Relaxed structures from a DFT study of SiBr3Cl adsorbed on Sc/Si-terminated ScSi(010) (axes c < a < b)

They can include metastable forms and reference structures, such as a clean host or a free molecule. Learned potentials proposed many of the starting structures, and made any amorphous part.

A slab (Br3ClSc32Si33), relaxed in rev-vdW-DF2 with the first 32 atoms held:
69
Lattice="10.8048 0 0 -0.896 10.7675 0 0 0 25" pbc="T T F"
Sc 0.619 0.673 6
Sc 6.022 0.673 6
Sc 3.096 3.365 6
Sc 8.499 3.365 6
Sc 0.171 6.057 6
Sc 5.574 6.057 6
Sc 2.648 8.749 6
Sc 8.051 8.749 6
Si 3.321 0.673 6.562
Si 8.723 0.673 6.562
Si 0.395 3.365 6.562
Si 5.798 3.365 6.562
Si 2.873 6.057 6.562
Si 8.275 6.057 6.562
Si -0.053 8.749 6.562
Si 5.35 8.749 6.562
Si 4.559 2.019 8.182
Si 9.961 2.019 8.182
Si 1.634 4.711 8.182
Si 7.036 4.711 8.182
Si 4.111 7.403 8.182
Si 9.514 7.403 8.182
Si 1.186 10.095 8.182
Si 6.588 10.095 8.182
Sc 1.858 2.019 8.744
Sc 7.26 2.019 8.744
Sc 4.335 4.711 8.744
Sc 9.738 4.711 8.744
Sc 1.41 7.403 8.744
Sc 6.812 7.403 8.744
Sc 3.887 10.095 8.744
Sc 9.289 10.095 8.744
Sc 9.965 2.007 10.946
Sc 1.621 4.706 10.945
Sc 7.024 4.713 10.946
Sc 4.115 7.415 10.914
Sc 9.51 7.39 10.944
Sc 1.198 10.1 10.915
Sc 6.599 10.095 10.95
Sc 4.558 2.03 10.951
Si 1.866 2.032 11.496
Si 7.248 2.007 11.492
Si 4.315 4.71 11.499
Si 9.735 4.709 11.535
Si 1.407 7.399 11.485
Si 6.825 7.411 11.494
Si 3.901 10.11 11.506
Si 9.291 10.074 11.499
Si 8.469 3.334 13.036
Si 5.538 6.103 13.046
Si 0.669 0.642 13.052
Si 0.185 6.071 13.123
Si 2.652 8.752 13.145
Si 6.041 0.695 13.178
Si 3.068 3.371 13.189
Si 8.059 8.718 13.185
Sc 3.328 0.672 13.591
Sc 2.873 6.069 13.588
Sc -0.041 8.749 13.588
Sc 5.349 8.755 13.59
Sc 8.794 0.693 13.716
Sc 5.82 3.441 13.731
Sc 0.294 3.314 13.799
Sc 8.232 5.955 13.799
Cl 9.708 4.68 15.888
Br 10.264 1.39 15.991
Br 6.392 5.033 15.987
Si 8.104 2.97 16.313
Br 8.152 3.014 18.616
